DFT results

three-coordinate fluorine with a neighboring silicon atom in polar-phase HfO2 at a relative chemical potential Δμ(O) of −4.5 eV was studied in VASP (PBEsol, Makov-Payne) (remark: Fermi level 2 eV below the conduction edge), where its formation energy equals -0.265 eV.